First-principles data

La2InTe4Cl [Pbam] was studied in HSE06, where its computed band gap equals 0.6 eV. ZrRuSiAs [P4/nmm] was studied in r2SCAN, where its volume equals 17 Å³ per atom. Ca4NiO5 [R-3m] was studied in r²SCAN+U, where its energy of formation equals -2.8 eV per atom. Li2PdPt2O7 [C2/m] was studied in r2SCAN, where its density equals 7.79 g/cm³ and its cohesive energy equals 4.18 eV/atom.